When thermal ALD of Mo on Mo(110) from Mo(C6H6)2, then CH3OH (doses: 10 Pa for 2 s then 100 Pa for 10 s, with 5 s purges) is calculated with a mean-field microkinetic model on r²SCAN+rVV10//rev-vdW-DF2 (worse than guessing on published processes) (remark: this model missed its lab check; the model has no sink for the precursor's carbon, so any that stays limits growth; saturation is unsure, as dense layers rebuild the surface; no growth of Mo, with solid C favoured; that may be false, as this functional puts deposition too far uphill; may be a numerical spike), the net Mo gain per ALD cycle at a substrate temperature of 400 °C is 0.00 atoms/nm².